crystal, space group, case, method, remark, result
FrK2CrO4, I-42m, -, r2SCAN, -, calculated widest DOS gap near the Fermi level EF 2.327 eV; calculated energy gap between occupied and unoccupied states 0.204 eV
Mg3AuAg2(101) surface, "P4/mmm, tetragonal", 9.3 Å film, optB86b-vdW, doubtful: it includes the strain energy of another functional's geometry, γ_surf 1.24 J m-2
Hf2Zr2S3Se5, "P1, triclinic", "selenium-site phosphorus (site 4 of 5), 1 in 10", MACE-MPA-0+D3(BJ) (machine-learned potential), -, substitutional energy 1.77 eV
Sn3SeTe2, "P-3m1, trigonal", "selenium-site sulfur, 1 in 4", r2SCAN, "doubtful: the cells may differ in a second way, such as a distortion that only some of them made, so their differences needn't come from the stated change", substitutional energy -0.12 eV
Mg2Pt5Cu, "I4/mmm, tetragonal", "neutral copper-on-magnesium antisite defect, 32-atom cell, from the pure elements", HSE06, doubtful: it includes the strain energy of another functional's geometry, formation energy E_f 2.00 eV
Ba4Cu8Te5Se3, "Pm, monoclinic", -, HSE06, doubtful: it includes the strain energy of another functional's geometry, mixing energy relative to BaCu2Te2 and BaCu2Se2 in the Pnma structure 5.895 meV/atom
ZrTiTe2Se2, "P2/m, monoclinic", -, HSE06+D3(BJ), -, calculated energy gap 0.00 eV
HfRhPtIn(100) surface, "I-4m2, tetragonal", 8.4 Å film, r2SCAN, -, electron work function 4.31 eV